Simulation summary

HSE06+D3(BJ) gives the neutral Se_i defect in AlSbSe4 (C2/m) (36-atom cell) a density of states N(E) averaged over approximately E_F ± 0.4 eV of 0.237 states/eV per atom.

r2SCAN predicts that the Pt_Ir defect in AuIr2Ti2 (P4/mbm) (1 in 12) has a density of states N(E) averaged over approximately E_F ± 0.4 eV of 0.563 states/eV per atom.

PBEsol predicts that Si substituting for Ga in Mo2Ga2C (P63/mmc) (1 in 16) has a density of states N(E) averaged over approximately E_F ± 0.4 eV of 0.403 states/eV per atom.

r2SCAN predicts that NiCo3S8 (C2/m) has a density of states N(E) averaged over approximately E_F ± 0.4 eV of 0.559 states/eV per atom.

HSE06 gives InCuAgMg (F-43m) a density of states N(E) averaged over approximately E_F ± 0.4 eV of 0.182 states/eV per atom.

r2SCAN+SOC gives the neutral Vac_Bi defect (site 2 of 2) in Sc4PAsBi2 (P2/m) (32-atom cell) a density of states N(E) averaged over approximately E_F ± 0.4 eV of 0.381 states/eV per atom.

rVV10 gives the Ga_Sn defect (site 3 of 4) in Sn4TaS7Se3 (P3m1) (1 in 12) a density of states N(E) averaged over approximately E_F ± 0.4 eV of 0.264 states/eV per atom.

LDA gives Mo3TiS6Se2 (Pmm2) a density of states N(E) averaged over approximately E_F ± 0.4 eV of 0.374 states/eV per atom.

HSE06 gives PtIr9W2 (P4/mmm) a density of states N(E) averaged over approximately E_F ± 0.4 eV of 0.438 states/eV per atom.

HISS gives GaRh4La2As3 (C222) a density of states N(E) averaged over approximately E_F ± 0.4 eV of 0.385 states/eV per atom.

PBEsol gives the Sn_Ga defect in Ga3InPSb3 (R3m) (1 in 12) a density of states N(E) averaged over approximately E_F ± 0.4 eV of 0.167 states/eV per atom.

N12 predicts that the Sc_Ta defect in FeTaAs (Pnma) (1 in 8) has a density of states N(E) averaged over approximately E_F ± 0.4 eV of 0.640 states/eV per atom.